Mn$_{4}$Y$_{3}$CaSrK$_{3}$O$_{16}$ (#8) by r²SCAN => density 4.71 g/cm³, energy above competing phases 37 meV/atom, cohesive energy 5.44 eV/atom
Mo2Si (P4/nmm) by GGA-PBEsol => net magnetic moment 0.00 μB/atom
titanium niobium nitride (Ti$_{4}$NbN$_{5}$) (#166) by r²SCAN => formation energy -1.83 eV/atom
LiNb3O6 (P63/mcm) by r²SCAN => density 5.32 g/cm³, energy above competing phases 137 meV/atom, cohesive energy 6.37 eV/atom